First-principles data

With r2SCAN ΔSCF on r2SCAN+rVV10 geometries, we obtain for a surface Co atom (bonded to 9 Co, and to Al of the adsorbate; level with the adsorbate-free surface's top heavy atom) beside intact adsorbed AlMe2Cl on pristine Co(0001) (at a coverage of 1.19/nm²) (remark: its lab check passed, but had no case like this; partly dissociated, with a bond stretched by over 18%; its calibration, in a metal, may not carry over; at best metastable, as a reacted form is lower; about the mean of a spin-split line) a core-level Co 2p3/2 binding energy (from the Fermi level, calibrated to one measured line) of 778.38 eV.